First-principles data

Q: What does r2SCAN+rVV10 give for LaWO5 in P21/c?
A: The calculated smallest valence-to-conduction band separation at the same k-point is 2.83 eV.

Task: estimate the DFT-r2SCAN result for β-beryllium oxide (spin-restricted).
Answer: calculated smallest valence-to-conduction band separation at the same k-point 8.12 eV
As measured, BeO (P63mc) has a band gap of 10.6 eV.

Q: What does r2SCAN+U give for Zn4FeScO7 in P63/mmc?
A: The calculated smallest valence-to-conduction band separation at the same k-point is 1.96 eV.

Q: What does PBE0 give for lanthanum nickel manganite in P-1?
A: The calculated smallest valence-to-conduction band separation at the same k-point is 3.49 eV, the crystallographic density Dx is 6.64 g cm⁻³ and the formation energy with respect to competing phases is 87 meV per atom.

Task: estimate the r2SCAN+U result for BaCoInO4 in Pna21.
Answer: calculated smallest valence-to-conduction band separation at the same k-point 1.67 eV

Q: What does DFT-HSE06 give for Li5Nb2O8 in P1?
A: The calculated smallest valence-to-conduction band separation at the same k-point is 2.48 eV.

Task: estimate the HSE06+D3 result for Ti3Sb2S8 in R-3m.
Answer: calculated smallest valence-to-conduction band separation at the same k-point 1.08 eV, crystallographic density Dx 3.76 g cm⁻³ and formation energy with respect to competing phases 82 meV per atom

Q: What does r2SCAN+U+rVV10 give for CrWF7 in P42/mmc?
A: The calculated smallest valence-to-conduction band separation at the same k-point is 1.32 eV.

Task: estimate the DFT-HSE06 result for NbOF in P-1.
Answer: calculated smallest valence-to-conduction band separation at the same k-point 0.65 eV and crystallographic density Dx 5.10 g cm⁻³

Q: What does DFT-HSE06 give for Cs2KCr3H12 in Pmna?
A: The calculated smallest valence-to-conduction band separation at the same k-point is 3.25 eV.

Q: What does DFT-r2SCAN give for PdTaBO6 in P-1?
A: The calculated smallest valence-to-conduction band separation at the same k-point is 1.52 eV.

Q: What does HSEsol give for LiBaInP2 in I-4m2?
A: The calculated smallest valence-to-conduction band separation at the same k-point is 1.10 eV, the calculated electronic band gap Eg with SOC included is 1.06 eV, the crystallographic density Dx is 4.74 g cm⁻³ and the formation energy with respect to competing phases is -34 meV per atom.